Computed values

Crystal; System; Functional; Remark; IE_v [eV]; Adiabatic IE [eV]; VEA [eV]; Adiabatic electron affinity [eV]; E(neutral) − E(anion) at the anion's equilibrium geometry [eV]
gaseous PO(OMe)2; name: dimethoxooxophosphorus; PBE0-D3(BJ)//ωB97X-D3(BJ); not checked against measurements; 8.85; 7.41; 1.04; 2.12; 3.04